Computed values

At the r²SCAN shifted to the HSE06 gap level, monoclinic InLi₃H₆ (P2₁/c, No. 14) shows a static refractive index n(0) of 2.02, a high-frequency dielectric constant of 4.07, a refractive index at 589 nm of 2.09, a Δn (long-wavelength limit) of 0.058, an optical anisotropy Δn (589 nm) of 0.068 and a νd of 19.
According to r²SCAN shifted to the HSE06 gap, TaNb3(PO4)6 (R3) has a static refractive index n(0) of 2.43, a high-frequency dielectric constant of 5.89, a refractive index at 589 nm of 1.51, a Δn (long-wavelength limit) of 0.577, an optical anisotropy Δn (589 nm) of 0.464 and a direct-transition absorption onset at α = 1 × 10⁴ cm⁻¹ of 0.78 eV.
At the r²SCAN shifted to the HSE06 gap level, LiCa3OsO6 (R-3c) shows a static refractive index n(0) of 2.11, a high-frequency dielectric constant of 4.44, a refractive index at 589 nm of 2.24, a Δn (long-wavelength limit) of 0.039, an optical anisotropy Δn (589 nm) of 0.076 and a direct-transition absorption onset at α = 1 × 10⁴ cm⁻¹ of 2.71 eV.
According to r²SCAN shifted to the HSE06 gap, rhombohedral CsCdN₃O₆ (R3, No. 146) has a static refractive index n(0) of 1.72, a high-frequency dielectric constant of 2.95, a refractive index at 589 nm of 1.75, a Δn (long-wavelength limit) of 0.011, an optical anisotropy Δn (589 nm) of 0.010 and a νd of 32.
At the r²SCAN+rVV10 shifted to the HSE06 gap level, monoclinic PrCsSiTe₄ (P2₁/m, No. 11) shows a static refractive index n(0) of 2.60, a high-frequency dielectric constant of 6.77, a refractive index at 589 nm of 2.96, a Δn (long-wavelength limit) of 0.165, an optical anisotropy Δn (589 nm) of 0.360 and a direct-transition absorption onset at α = 1 × 10⁴ cm⁻¹ of 2.19 eV.
According to r²SCAN+U+rVV10 shifted to the HSE06 gap, Tl2MnPuCl8 (P2/m) has a static refractive index n(0) of 2.06, a high-frequency dielectric constant of 4.25, a refractive index at 589 nm of 1.92, a Δn (long-wavelength limit) of 0.377, an optical anisotropy Δn (589 nm) of 0.259 and a direct-transition absorption onset at α = 1 × 10⁴ cm⁻¹ of 1.25 eV.
At the r²SCAN shifted to the HSE06 gap level, Na2EuIO6 (P21/c) shows a static refractive index n(0) of 1.81, a high-frequency dielectric constant of 3.28, a refractive index at 589 nm of 1.86, a Δn (long-wavelength limit) of 0.040, an optical anisotropy Δn (589 nm) of 0.054 and a νd of 19.
According to r²SCAN shifted to the HSE06 gap, rhombohedral ZrPbO₃ (R3̄c, No. 167) has a static refractive index n(0) of 2.38, a high-frequency dielectric constant of 5.65, a refractive index at 589 nm of 2.47, a Δn (long-wavelength limit) of 0.031, an optical anisotropy Δn (589 nm) of 0.032 and a νd of 20. As measured, ZrPbO3 (Pbam) has a refractive index of 2.2 (at 589 nm, greatest principal value) and an electronic permittivity of 4.8.
According to r²SCAN+rVV10 shifted to the HSE06 gap, monoclinic C₂H₁₀Br₂N₄OS₂ (P2/c, No. 13) has a static refractive index n(0) of 1.77, a high-frequency dielectric constant of 3.13, a refractive index at 589 nm of 1.80, a Δn (long-wavelength limit) of 0.179, an optical anisotropy Δn (589 nm) of 0.194 and a νd of 32.
At the r²SCAN+rVV10 shifted to the HSE06 gap level, monoclinic GaIn₂TlCl₄ (P2/m, No. 10) shows a static refractive index n(0) of 2.26, a high-frequency dielectric constant of 5.11, a refractive index at 589 nm of 2.53, a Δn (long-wavelength limit) of 0.002, an optical anisotropy Δn (589 nm) of 0.046 and a direct-transition absorption onset at α = 1 × 10⁴ cm⁻¹ of 2.15 eV.
According to r²SCAN+rVV10 shifted to the HSE06 gap, Ga(NH3)2Cl3 (C2/m) has a static refractive index n(0) of 1.72, a high-frequency dielectric constant of 2.97, a refractive index at 589 nm of 1.75, a Δn (long-wavelength limit) of 0.089, an optical anisotropy Δn (589 nm) of 0.097 and a νd of 45.
At the r²SCAN shifted to the HSE06 gap level, KAlO2 (Fd-3m) shows a static refractive index n(0) of 1.56, a high-frequency dielectric constant of 2.44, a refractive index at 589 nm of 1.58, a νd of 51, a direct-transition absorption onset at α = 1 × 10⁴ cm⁻¹ of 5.93 eV and a calculated absorption onset relative to the band gap of 1.37 eV. As measured, it has a refractive index of 1.603 (cubic, single crystal, at 589 nm).
According to r²SCAN shifted to the HSE06 gap, tetragonal Ag₂Sr₂TeSF₂ (P4mm, No. 99) has a static refractive index n(0) of 2.34, a high-frequency dielectric constant of 5.48, a refractive index at 589 nm of 2.54, a Δn (long-wavelength limit) of 0.001, an optical anisotropy Δn (589 nm) of 0.066 and a direct-transition absorption onset at α = 1 × 10⁴ cm⁻¹ of 1.95 eV.
According to r²SCAN+rVV10 shifted to the HSE06 gap, monoclinic C₁₇H₁₉Co (P2₁, No. 4) has a static refractive index n(0) of 1.84, a high-frequency dielectric constant of 3.37, a refractive index at 589 nm of 1.90, a Δn (long-wavelength limit) of 0.105, an optical anisotropy Δn (589 nm) of 0.134 and a νd of 18.
According to r²SCAN shifted to the HSE06 gap, trigonal BiLaO₂S (P3m1, No. 156) has a static refractive index n(0) of 2.51, a high-frequency dielectric constant of 6.32, a refractive index at 589 nm of 2.65, a Δn (long-wavelength limit) of 0.042, an optical anisotropy Δn (589 nm) of 0.045 and a νd of 15.
According to r²SCAN+rVV10 shifted to the HSE06 gap, monoclinic C₁₇H₁₁N₃O₃ (P2₁, No. 4) has a static refractive index n(0) of 1.97, a high-frequency dielectric constant of 3.88, a refractive index at 589 nm of 2.13, a Δn (long-wavelength limit) of 0.626, an optical anisotropy Δn (589 nm) of 0.891 and a direct-transition absorption onset at α = 1 × 10⁴ cm⁻¹ of 2.73 eV.
At the r²SCAN shifted to the HSE06 gap level, orthorhombic BiAg₂O₃ (Pnn2, No. 34) shows a static refractive index n(0) of 2.73, a high-frequency dielectric constant of 7.47, a refractive index at 589 nm of 2.98, a Δn (long-wavelength limit) of 0.131, an optical anisotropy Δn (589 nm) of 0.752 and a direct-transition absorption onset at α = 1 × 10⁴ cm⁻¹ of 1.64 eV.
At the r²SCAN+rVV10 shifted to the HSE06 gap level, V2O5 (P21/c) shows a static refractive index n(0) of 2.13, a high-frequency dielectric constant of 4.52, a refractive index at 589 nm of 2.22, a Δn (long-wavelength limit) of 0.163, an optical anisotropy Δn (589 nm) of 0.163 and a νd of 16. As measured, V2O5 (Pmmn) has a refractive index of 2.42 and an electronic permittivity of 4.
According to r²SCAN shifted to the HSE06 gap, orthorhombic WNpRbO₆ (Imma, No. 74) has a static refractive index n(0) of 2.14, a high-frequency dielectric constant of 4.57, a refractive index at 589 nm of 2.36, a Δn (long-wavelength limit) of 0.030, an optical anisotropy Δn (589 nm) of 0.141 and a direct-transition absorption onset at α = 1 × 10⁴ cm⁻¹ of 2.20 eV.
At the r²SCAN shifted to the HSE06 gap level, monoclinic AcN₂O₆Br (C2/c, No. 15) shows a static refractive index n(0) of 1.77, a high-frequency dielectric constant of 3.12, a refractive index at 589 nm of 1.80, a Δn (long-wavelength limit) of 0.044, an optical anisotropy Δn (589 nm) of 0.049 and a νd of 31.
According to r²SCAN shifted to the HSE06 gap+SOC, monoclinic PaBiTe₄ (P2/m, No. 10) has a static refractive index n(0) of 3.49, a high-frequency dielectric constant of 12.2, a refractive index at 589 nm of 4.49, a Δn (long-wavelength limit) of 0.739, an optical anisotropy Δn (589 nm) of 1.374 and a direct-transition absorption onset at α = 1 × 10⁴ cm⁻¹ of 1.44 eV.
According to r²SCAN shifted to the HSE06 gap, rhombohedral Lu₂C₃N₆ (R32, No. 155) has a static refractive index n(0) of 1.93, a high-frequency dielectric constant of 3.74, a refractive index at 589 nm of 1.99, a Δn (long-wavelength limit) of 0.587, an optical anisotropy Δn (589 nm) of 0.650 and a νd of 25.
According to r²SCAN+rVV10 shifted to the HSE06 gap, triclinic C₁₇H₁₃F₄NO (P1̄, No. 2) has a static refractive index n(0) of 1.79, a high-frequency dielectric constant of 3.21, a refractive index at 589 nm of 1.86, a Δn (long-wavelength limit) of 0.486, an optical anisotropy Δn (589 nm) of 0.608 and a νd of 13.
At the r²SCAN shifted to the HSE06 gap level, triclinic Zr₃Lu₄O₁₂ (P1̄, No. 2) shows a static refractive index n(0) of 2.01, a high-frequency dielectric constant of 4.02, a refractive index at 589 nm of 2.04, a Δn (long-wavelength limit) of 0.043, an optical anisotropy Δn (589 nm) of 0.046 and a νd of 47.
At the r²SCAN+U shifted to the HSE06 gap level, tetragonal Ni₂NaRb₂F₇ (I4/mmm, No. 139) shows a static refractive index n(0) of 1.49, a high-frequency dielectric constant of 2.22, a refractive index at 589 nm of 1.50, a Δn (long-wavelength limit) of 0.002, an optical anisotropy Δn (589 nm) of 0.003 and a νd of 72.
According to r²SCAN shifted to the HSE06 gap, orthorhombic TaTl₂CsO₄ (Imm2, No. 44) has a static refractive index n(0) of 1.95, a high-frequency dielectric constant of 3.80, a refractive index at 589 nm of 2.01, a Δn (long-wavelength limit) of 0.044, an optical anisotropy Δn (589 nm) of 0.055 and a νd of 22.
At the r²SCAN+rVV10 shifted to the HSE06 gap level, monoclinic CaI₂·2H₂O (C2/m, No. 12) shows a static refractive index n(0) of 1.76, a high-frequency dielectric constant of 3.10, a refractive index at 589 nm of 1.80, a Δn (long-wavelength limit) of 0.117, an optical anisotropy Δn (589 nm) of 0.130 and a νd of 28.
At the r²SCAN+rVV10 shifted to the HSE06 gap level, monoclinic VOF₃ (Pm, No. 6) shows a static refractive index n(0) of 1.85, a high-frequency dielectric constant of 3.43, a refractive index at 589 nm of 1.89, a Δn (long-wavelength limit) of 0.174, an optical anisotropy Δn (589 nm) of 0.183 and a νd of 28.
According to r²SCAN shifted to the HSE06 gap, mawsonite SnFe₂Cu₆S₈ has a static refractive index n(0) of 3.40, a high-frequency dielectric constant of 11.5, a refractive index at 589 nm of 4.07, a Δn (long-wavelength limit) of 0.054, an optical anisotropy Δn (589 nm) of 0.138 and a direct-transition absorption onset at α = 1 × 10⁴ cm⁻¹ of 1.37 eV.
According to r²SCAN+U shifted to the HSE06 gap, orthorhombic MnNa₂F₄ (Pbam, No. 55) has a static refractive index n(0) of 1.41, a high-frequency dielectric constant of 1.98, a refractive index at 589 nm of 1.42, a Δn (long-wavelength limit) of 0.013, an optical anisotropy Δn (589 nm) of 0.013 and a νd of 77.
At the r²SCAN+rVV10 shifted to the HSE06 gap level, triclinic C₂₄H₁₈Cl₄N₂O₈ (P1̄, No. 2) shows a static refractive index n(0) of 1.89, a high-frequency dielectric constant of 3.57, a refractive index at 589 nm of 1.99, a Δn (long-wavelength limit) of 0.446, an optical anisotropy Δn (589 nm) of 0.531 and a direct-transition absorption onset at α = 1 × 10⁴ cm⁻¹ of 1.60 eV.
According to r²SCAN+rVV10 shifted to the HSE06 gap, Sr6Te5Se (C2/m) has a static refractive index n(0) of 2.31, a high-frequency dielectric constant of 5.32, a refractive index at 589 nm of 2.46, a Δn (long-wavelength limit) of 0.001, an optical anisotropy Δn (589 nm) of 0.001 and a direct-transition absorption onset at α = 1 × 10⁴ cm⁻¹ of 3.20 eV.